DFT results

According to rev-vdW-DF2, the SO₂ adsorption complex on clean Co(0001) (coverage 1.19 × 10¹⁴ cm⁻², molecular state) has a closest bonding distance of adsorbate S to surface Co of 2.13 Å.